{"compound": "bare β-Si3N4(0001)", "system": "F atom (bonded to Si of the surface; F-surface Si 1.58 Å) of reacted CF4 (split into CF2 (on N) and 2 × F (on Si)), coverage 0.67 per nm²", "method": "HSE06 ΔSCF on r²SCAN+rVV10 geometries", "remark": "not checked against measurements; the surface is metastable, as it has a lower form; other products may be lower", "core-level F 1s binding-energy shift (relative to F bonded to C in gaseous CF4) [eV]": -4.48}
{"compound": "BAs", "space_group": "No. 216", "system": "cleavage fracture on (110) planes, both surfaces B–As terminated, initial interplanar distance 1.69 Å at the cleavage plane", "method": "r2SCAN", "rigid separation energy (at a rigid opening of 1.4 Å) [J/m²]": 3.915, "rigid separation energy (at a rigid opening of 1.9 Å) [J/m²]": 4.551, "rigid separation energy (at a rigid opening of 2.6 Å) [J/m²]": 4.855, "rigid separation energy (at a rigid opening of 3.6 Å) [J/m²]": 4.955, "rigid separation energy (rigidly separated, far apart) [J/m²]": 4.971}
{"compound": "hydroxylated α-Al2O3(0001), with 5.1 terminal OH and 5.1 bridging OH per nm²", "system": "C atom (in C3H9Si; bonded to 3 H and Si; one of 3 alike) of the adsorbed product of the step O-H* + SiMe3(NMe2) → O-SiMe3* + HNMe2, coverage 0.73 per nm²", "method": "r²SCAN ΔSCF on r²SCAN+rVV10 geometries", "remark": "not checked against measurements; the product may have lower forms", "core-level C 1s binding-energy shift (relative to C bonded to 3 H and Si in gaseous SiMe3(NMe2)) [eV]": -0.40, "initial-state part of the C 1s shift (relative to C bonded to 3 H and Si in gaseous SiMe3(NMe2)) [eV]": 0.28, "final-state (screening) part of the C 1s shift (relative to C bonded to 3 H and Si in gaseous SiMe3(NMe2)) [eV]": -0.68}
{"compound": "amorphous multicomponent oxide with In, Ga and Zn cations in a mole ratio of 1:4:1", "system": "O atom (bonded to 1 In and 2 Ga; 2.90 Å from the defect) at an O vacancy (charge +2; the missing O was bonded to 1 In and 2 Ga; nearest metals Ga at 2.1 Å, In at 2.1 Å, Ga at 2.6 Å, Ga at 3.0 Å and In at 3.5 Å)", "method": "LAK on r²SCAN geometries", "remark": "such values missed their lab check; a learned potential made the glass", "quadrupole coupling C_Q of ¹⁷O [MHz]": 4.90}
{"compound": "pristine (111) facet of Au", "system": "ordered monolayer of the phosphonic acid C4H11O3P (R-PO(OH)2 → RPO3* + H2, R = butyl), 3.92 molecules per square nanometre, with 2 in the computational cell", "method": "rev-vdW-DF2", "remark": "this kind of calculation missed its lab check; such tilts were far too large; without the herringbone reconstruction", "mean tilt of the tails from the surface normal [degrees]": 47.5}
{"compound": "Ni interstitial in a-GeS2", "system": "charge state +1, averaged over the lowest-energy site in each cell", "method": "r2SCAN", "remark": "this method missed its lab check; a learned potential made the glass; the guest binds to a flaw of the glass in some cells; charge or spin leaves the guest in some cells", "distance from Ni to its nearest atom [Å]": 2.25}
{"compound": "amorphous multicomponent oxide with In, Ga and Zn cations in a mole ratio of 5:1:3", "system": "O atom (bonded to 2 In and 1 Zn; 3.99 Å from the defect) at interstitial H (charge -1; as a hydroxyl; nearest metals In at 2.5 Å, In at 2.6 Å, In at 2.6 Å, Ga at 2.7 Å and Zn at 3.0 Å)", "method": "HSE06 on r²SCAN geometries", "remark": "such values missed their lab check; a learned potential made the glass; it may ionize in a larger cell; metals trap two of the electrons, and in HSE06 such forms are almost never as stable as charge +1", "quadrupole coupling C_Q of ¹⁷O [MHz]": 3.29}
{"compound": "Si", "system": "Cu_i–Ge_Si, charge 0, spin 1/2, about C2v symmetry, nucleus: Si with 4 Si at 2.35 Å, 4.77 Å from the atom with the most spin, mean of 2 alike", "method": "DD-PBE0 on HSE06 geometries", "remark": "probably depends on the cell's size; the isotropic part lacks core polarization", "isotropic ²⁹Si hyperfine coupling a [MHz]": -66.0, "axial ²⁹Si hyperfine coupling b (A∥ = a + 2b) [MHz]": -2.30}
{"compound": "m-HfO2", "system": "Y_Hf–Sn_Hf, ground-state configuration in each charge state", "method": "r2SCAN", "remark": "not checked against measurements", "transition level above valence band (0/-1) [eV]": 0.05, "pressure coefficient of the transition level's height above the valence band (0/-1) [meV/GPa]": -1, "pressure coefficient of the transition level's depth below the conduction band (0/-1) [meV/GPa]": 7}
{"compound": "amorphous InGaZnO4 cooled from the melt at 3 K/ps", "system": "random atom, pristine structure", "method": "r²SCAN ΔSCF", "remark": "not checked against measurements; a learned potential made the glass", "core-level Ga 2p binding-energy shift (relative to its element's mean in the defect-free film, mean over 16 sites) [eV]": -0.07, "core-level Ga 2p binding-energy shift (relative to its element's mean in the defect-free film, lowest of 16 sites) [eV]": -0.54, "core-level Ga 2p binding-energy shift (relative to its element's mean in the defect-free film, highest of 16 sites) [eV]": 0.39, "scatter (1σ) of the core-level Ga 2p binding-energy shift (over 16 sites) [eV]": 0.25, "core-level Ga 2p binding-energy shift (relative to its element's mean in the defect-free film, mean over the 13 sites where it's bonded to 4 O) [eV]": -0.11}
{"compound": "bare hexagonal La2O3(0001)", "system": "ordered monolayer of the thiol C12H26S (R-SH → RS* + H*, R = dodecyl, H* on a surface anion), 4.99 molecules per nm², 2 per cell", "method": "rev-vdW-DF2", "remark": "this kind of calculation missed its lab check; such changes were mostly too negative; includes a rearrangement of the surface", "change in work function on coating (the step in the vacuum level, with no band bending) [eV]": -0.25}
{"compound": "C", "space_group": "No. 227", "system": "O_C–Mg_C, charge +2, spin 1, about C3v symmetry, nucleus: C with 4 C at 1.52 to 1.55 Å, 2.32 Å from the atom with the most spin, mean of 3 alike", "method": "DD-PBE0 on HSE06 geometries", "isotropic ¹³C hyperfine coupling a [MHz]": 11.6, "axial ¹³C hyperfine coupling b (A∥ = a + 2b) [MHz]": 2.58, "net spin on the atom (in its Voronoi cell) [electrons]": 0.037}
{"compound": "4H-SiC", "system": "Fe_Si defect, Si(h) site, total magnetization 4 μ_B (q = 0) and 5 μ_B (q = -1)", "method": "r2SCAN", "remark": "this method missed its lab check", "transition level above valence band (0/-1) [eV]": 0.84, "transition level below conduction band (0/-1) [eV]": 1.77}
{"compound": "amorphous In-Ga oxide (In:Ga = 1:1)", "system": "O atom (bonded to 3 In; 3.92 Å from the defect) at interstitial H (charge -1; as a hydroxyl; nearest metals Ga at 2.5 Å, In at 2.5 Å, In at 2.7 Å, In at 2.7 Å and In at 2.8 Å)", "method": "HSE06 on r²SCAN geometries", "remark": "such values missed their lab check; a learned potential made the glass; it may ionize in a larger cell; metals trap two of the electrons, and in HSE06 such forms are almost never as stable as charge +1; includes a lasting rearrangement of the glass", "quadrupole coupling C_Q of ¹⁷O [MHz]": 7.12}
{"compound": "reaction SiH3Cl* → SiH2Cl* + H* on Si-terminated NbSi2(10-12) precovered with 7.8 CH3 per nm²", "system": "in-plane cell area 1.53 nm²", "method": "rev-vdW-DF2", "remark": "the surface itself rearranges; the layer rearranges into a higher form than its reference, and a lower one may exist; may include a further rebuilding of the surface", "Si-H distance in the transition state (breaking bond) [Å]": 2.18, "magnitude of the transition state's imaginary frequency (rigid slab) [cm-1]": 330, "net Bader charge on the adsorbate in the transition state [e]": -0.75, "zero-point correction to the forward barrier [eV]": -0.05}
{"compound": "interstitial O at the interfaces of SiO2 on both polar surfaces of GaN", "system": "0.8 Å into the amorphous SiO2 from interface 1, the Ga face, (0001), of GaN against SiO2, bonded to 2 Ga + 1 Si at charge +1, bonded to 1 Ga + 1 Si at charge -2", "method": "HISS", "remark": "one site in one model; the defect moves or rebonds away from this site; the same calculation in HSE06 missed its lab check", "transition level above valence band of GaN (+1/0) [eV]": 0.79, "transition level above valence band of GaN (0/-2) [eV]": 2.59}
{"compound": "a single W adatom on Ru(0001) with Pd in a quarter of its top layer", "method": "RPBE", "remark": "not checked against measurements; the added element's arrangement is assumed", "hopping diffusion barrier in the easiest direction [eV]": 1.659}
{"compound": "reaction IrCp(CO)2* + O* → Ir(CO)2* + cyclo[CH(O)CHCHCHCH]* on Ir(211) precovered with 7.7 O per nm²", "system": "in-plane cell area 1.82 nm²", "method": "RPBE//rev-vdW-DF2", "remark": "an adsorbed state may be short-lived; a lower path, on which other bonds change too, may exist; only an estimate, as no saddle converged", "activation barrier from the separately adsorbed reactants [eV]": 2.42}
{"compound": "hydroxylated monoclinic ZrO2(-111) surface (4.5 bridging OH/nm²)", "system": "surface Zr atom (bonded to 6 O, and to O of the adsorbate; 1.3 Å below the adsorbate-free surface's top heavy atom) beside the adsorbed product of the step O-Hf(NMe2)3* + H2O → O-Hf(NMe2)2(OH)* + HNMe2 (earlier: Hf(NMe2)4 binds at O-H and loses NMe2 as HNMe2), adsorbate coverage of 0.75 per nm²", "method": "HSE06 ΔSCF on r²SCAN+rVV10 geometries", "remark": "its lab check passed, but had no case like this; its calibration, in a metal, may not carry over; the product may have lower forms; less sure, as electrons probably drifted into a level that the hole pulls down; less sure for a transition metal in a compound", "core-level Zr 3d5/2 binding energy (from the vacuum level of the adsorbate-free surface, calibrated to one measured line) [eV]": 186.47}
{"compound": "short-circuited Pt(111)/wurtzite Al0.67Sc0.33N(0001)/Pt(111) capacitor", "system": "8 cation planes thick, ordered alloy with zigzag chains of the rarer cation, fcc Pt strained to fit the film, abrupt single-domain model, polarized from bottom to top, with one added H atom in the layer of cation plane 2 from the bottom, one per 55 Å², neutral cell, planes counted from the interface that the polarization points away from", "method": "r²SCAN+rVV10", "remark": "not checked against measurements", "defect-induced band shift relative to the Fermi level in cation plane 1 [eV]": -0.22, "defect-induced band shift relative to the Fermi level in cation plane 2 [eV]": -0.57, "defect-induced band shift relative to the Fermi level in cation plane 3 [eV]": -0.41, "defect-induced band shift relative to the Fermi level in cation plane 4 [eV]": -0.36, "defect-induced band shift relative to the Fermi level in cation plane 5 [eV]": -0.29, "defect-induced band shift relative to the Fermi level in cation plane 6 [eV]": -0.20}
{"compound": "GaN", "system": "Si_Ga–Li_Ga, charge +1, spin 1, about C1 symmetry, nucleus: Si with 4 N at 1.73 to 1.80 Å, part of the defect, 3.87 Å from the atom with the most spin", "method": "r²SCAN on HSE06 geometries", "net spin on the atom (in its Voronoi cell) [electrons]": -0.001}
{"compound": "shorted FeCAP made of (001)-oriented Pca21 Hf0.5Zr0.5O2 and Ti(0001) electrodes", "system": "8 cation planes thick, ordered alloy, hcp Ti strained to fit the film, abrupt single-domain model, polarization counted from cubic fluorite, polarized from bottom to top, with one O moved from the film's outermost layer into the electrode at the bottom interface, one per 79 Å², neutral cell, planes counted from the interface that the polarization points away from", "method": "r²SCAN+rVV10", "remark": "not checked against measurements; the film became distorted at an interface", "density of states at the Fermi level in cation plane 7 [per eV per cation]": 0.036, "density of states at the Fermi level in cation plane 8 [per eV per cation]": 0.20}
{"compound": "Ti2AlC", "space_group": "P63/mmc", "system": "P migration by the interstitial mechanism", "method": "PBEsol on rescaled r²SCAN geometries", "remark": "not checked against measurements", "migration barrier for diffusion within the (001) plane (without zero-point energy) [eV]": 0.37, "migration barrier for diffusion within the (001) plane (with zero-point energy from r2SCAN) [eV]": 0.35}
{"compound": "amorphous indium gallium oxide with an atomic In:Ga ratio of 2:1", "system": "In atom (bonded to 6 O at 2.13 to 2.46 Å), pristine structure from quench run 7", "method": "r²SCAN with semicore states", "remark": "such values missed their lab check, which had only other elements; a learned potential made the glass", "quadrupole coupling C_Q of ¹¹⁵In [MHz]": 186}